Computed values

| Crystal | Space group | Case | Theory | Remark | Result | experiment |
|---|---|---|---|---|---|---|
| rhombohedral MgGePBi | R3m | - | PBE | - | mean Fermi velocity 7.532 10⁵ m/s | - |
| orthorhombic FeCoPdNi intermetallic | Pmmm | biaxial ε_∥ = -3%, (100) plane | r²SCAN | doubtful | mean Fermi velocity 4.981 10⁵ m/s | - |
| WC-type molybdenum monocarbide | - | - | r²SCAN | without LO-TO splitting | highest zone-center phonon frequency 597 cm⁻¹ | - |
| KLaHf2O6 | I-42m | - | PBEsol | - | hole mass (harmonic mean over directions) 1.224 m_e | - |
| GeS | - | sheet | vdW-DF-C09 | - | calculated band gap 1.47 eV | - |
| ZrW2TiSi4 | Pm | +4.5% shear strain between [010] and [001] | MACE-MPA-0 (machine-learned potential) | doubtful: it relaxed to a cell whose proportions differ from the given one's by over 8% | energy relative to the unstrained cell 9.716 meV/atom; shear stress 4.684 GPa | - |
| orthorhombic Pb₂FeNbO₆ (lead iron niobium oxide) | Pmm2 | AFM, alternating (001) planes | PBEsol | - | lattice constant a 3.922 Å; lattice constant b 8.021 Å; lattice constant c 4.038 Å; density 8.615 g/cm³; mean distance to the nearest neighbour 2.038 Å | PbNb0.5Fe0.5O3 (alloy, rhombohedral perovskite, R3m): density 8.47 g/cm³ (ceramic, 298 K, X-ray density, X-ray diffraction) |
| trigonal ZrW₂MoN₄ (zirconium tungsten molybdenum nitride) | P3m1 | - | PBEsol | - | density of states within about 0.2 eV of the Fermi level 0.361 states/eV per atom | - |
| ScAlN2 | R-3m | - | PBE | without LO-TO splitting | highest zone-center phonon frequency 724 cm⁻¹ | - |
| monoclinic PtTaSe₂Te₂ | Pm | - | r²SCAN+D3(BJ) | - | density of states within about 0.2 eV of the Fermi level 0.543 states/eV per atom | - |
| orthorhombic VPtNi intermetallic | Imm2 | uniaxially strained by -2% along [100] | MACE-MPA-0 (machine-learned potential) | - | energy relative to the unstrained cell 4.833 meV/atom; uniaxial stress, positive in tension -6.144 GPa | - |
| LaNiSnH2 | P63/mmc | +3% uniaxial strain along [0001], other dimensions held | PBE | - | density of states within about 0.2 eV of the Fermi level 0.401 states/eV per atom; energy relative to the unstrained cell 4.349 meV/atom; uniaxial stress, positive in tension 2.923 GPa | - |